compound & system & functional & remark & result \\
\hline
gaseous BH(NH2)2 & name: diaminoborane & CCSD(T)//ωB97X-D3(BJ) & - & VIE 9.48 eV \\
gaseous WClBr3 & name: tribromochlorotungsten & B2GP-PLYP-D3(BJ)//ωB97X-D3(BJ) & not checked against measurements & VIE 7.81 eV; adiabatic ionization energy 7.68 eV; vertical electron affinity (VEA) 1.59 eV; electron affinity E(optimized neutral) − E(optimized anion) 2.16 eV; VDE of the anion 2.69 eV \\
gaseous IrMeCl3 & name: trichloro(methyl)iridium & CCSD(T)//ωB97X-D3(BJ) & not checked against measurements & VIE 9.30 eV; adiabatic ionization energy 8.83 eV; vertical electron affinity (VEA) 3.06 eV \\
gaseous Mo(iPrCp)2H2 & name: dihydridobis(isopropylcyclopentadienyl)molybdenum & ωB97M-V//ωB97X-D3(BJ) & not checked against measurements & VIE 6.09 eV; adiabatic ionization energy 5.92 eV \\
gaseous GaMe(OH2) & name: aqua(methyl)gallium & r2SCAN-D4//ωB97X-D3(BJ) & not checked against measurements & VIE 7.19 eV; adiabatic ionization energy 6.82 eV \\
gaseous TaF4(OtBu) & name: (tert-butoxo)tetrafluorotantalum & r2SCAN-D4//ωB97X-D3(BJ) & not checked against measurements & VIE 11.03 eV; IE_ad (rearranged cation structure) 9.31 eV; electron affinity E(optimized neutral) − E(optimized anion) 0.57 eV; VDE of the anion 1.76 eV \\
gaseous GaMe2(tBu) & name: (tert-butyl)dimethylgallium & ωB97M-V//ωB97X-D3(BJ) & - & VIE 8.45 eV \\
gaseous AlMe3 & name: trimethylaluminium (TMA) & PBE0-D3(BJ)//ωB97X-D3(BJ) & - & VIE 9.52 eV; adiabatic ionization energy 8.75 eV \\
gaseous Y(OMe)3 & name: trimethoxoyttrium & r2SCAN-D4//ωB97X-D3(BJ) & not checked against measurements & VIE 8.25 eV; adiabatic ionization energy 8.32 eV; vertical electron affinity (VEA) 0.37 eV; electron affinity E(optimized neutral) − E(optimized anion) 0.54 eV; VDE of the anion 0.69 eV \\
gaseous SiH2(iPr) & name: dihydrido(isopropyl)silicon & CCSD(T)//ωB97X-D3(BJ) & not checked against measurements & VIE 8.00 eV; adiabatic ionization energy 6.98 eV; vertical electron affinity (VEA) 0.74 eV; VDE of the anion 1.75 eV \\
gaseous WOCl4(OMe2) & name: tetrachloro(dimethyl ether)oxotungsten & PBE0-D3(BJ)//ωB97X-D3(BJ) & not checked against measurements & VIE 10.27 eV; adiabatic ionization energy 9.66 eV; vertical electron affinity (VEA) 2.98 eV; electron affinity E(optimized neutral) − E(optimized anion) 3.23 eV; VDE of the anion 3.45 eV \\
gaseous SnH3 & name: tin trihydride & CCSD(T)//ωB97X-D3(BJ) & not checked against measurements & VIE 8.36 eV; adiabatic ionization energy 7.62 eV; vertical electron affinity (VEA) 1.32 eV; electron affinity E(optimized neutral) − E(optimized anion) 1.89 eV; VDE of the anion 2.32 eV \\
gaseous SO2H2 & name: dihydridodioxosulfur & B2GP-PLYP-D3(BJ)//ωB97X-D3(BJ) & - & VIE 12.10 eV \\
gaseous Zn(OMe) & name: methoxozinc & CCSD(T)//ωB97X-D3(BJ) & not checked against measurements & VIE 8.41 eV; vertical electron affinity (VEA) 1.54 eV; electron affinity E(optimized neutral) − E(optimized anion) 1.70 eV; VDE of the anion 1.93 eV \\
gaseous SO3 & name: sulfur trioxide & PBE0-D3(BJ)//ωB97X-D3(BJ) & - & VIE 12.77 eV \\
gaseous PbH3 & name: lead trihydride & ωB97M-V//ωB97X-D3(BJ) & not checked against measurements & VIE 8.29 eV; adiabatic ionization energy 7.41 eV; vertical electron affinity (VEA) 1.56 eV; electron affinity E(optimized neutral) − E(optimized anion) 2.15 eV; VDE of the anion 2.62 eV \\
gaseous [TaF5]2 & name: tantalum pentafluoride dimer & B2GP-PLYP-D3(BJ)//ωB97X-D3(BJ) & not checked against measurements & VIE 15.13 eV; adiabatic ionization energy 13.21 eV; vertical electron affinity (VEA) 1.25 eV; electron affinity E(optimized neutral) − E(optimized anion) 1.92 eV; VDE of the anion 3.06 eV \\
gaseous Ga(O2CH) & name: (formato)gallium & CCSD(T)//ωB97X-D3(BJ) & not checked against measurements & VIE 9.64 eV; adiabatic ionization energy 9.35 eV; adiabatic electron affinity (AEA) for forming the rearranged anion 0.10 eV; anion vertical detachment energy (after anion rearrangement) 0.68 eV \\
gaseous MeSO3H & name: methanesulfonic acid & CCSD(T)//ωB97X-D3(BJ) & - & VIE 11.87 eV; adiabatic ionization energy 10.98 eV \\
gaseous ScI & name: scandium monoiodide & PBE0-D3(BJ)//ωB97X-D3(BJ) & not checked against measurements; a ground state's spin is unsure & VIE 6.46 eV; adiabatic ionization energy 6.44 eV; electron affinity E(optimized neutral) − E(optimized anion) 1.19 eV \\
gaseous BEt & name: ethylboron & PBE0-D3(BJ)//ωB97X-D3(BJ) & - & VIE 8.35 eV \\
gaseous ScCl3(PH3) & name: trichloro(phosphine)scandium & PBE0-D3(BJ)//ωB97X-D3(BJ) & not checked against measurements & VIE 10.54 eV; adiabatic ionization energy 9.76 eV; vertical electron affinity (VEA) 0.49 eV; electron affinity E(optimized neutral) − E(optimized anion) 1.13 eV; VDE of the anion 1.65 eV \\
gaseous MoClBr4 & name: tetrabromochloromolybdenum & r2SCAN-D4//ωB97X-D3(BJ) & not checked against measurements & VIE 8.56 eV; vertical electron affinity (VEA) 3.18 eV; electron affinity E(optimized neutral) − E(optimized anion) 3.96 eV; VDE of the anion 3.85 eV \\
gaseous Ti(OMe)3(SMe) & name: (methanethiolato)trimethoxotitanium & B2GP-PLYP-D3(BJ)//ωB97X-D3(BJ) & not checked against measurements & VIE 8.20 eV; adiabatic ionization energy 7.66 eV; electron affinity E(optimized neutral) − E(optimized anion) 0.64 eV; VDE of the anion 1.26 eV \\